Calculated properties

Compound & System & Method & Mean N–Zn distance (defect N to 4 Zn neighbours) [Å] \\
\hline
zinc oxide (ZnO) & nitrogen at the oxygen position (NO), q = -1, C3v & RPBE at r2SCAN's lattice & 1.907 \\